Calculated properties

DFT (PBE) gives neutral antisite Pt on the Ti sublattice in TiPtSi in Pnma (calculated in a cell of 24 atoms) a mean outward NN displacement Δr around the defect of 0.007 Å and a largest displacement magnitude among host-lattice atoms of 0.064 Å.

rev-vdW-DF2 gives a neutral N vacancy defect in theta-tantalum mononitride (in the nitrogen-rich limit, using a cell of 36 atoms) (remark: doubtful: it includes the strain energy of another functional's geometry) an E_form of 5.4 eV.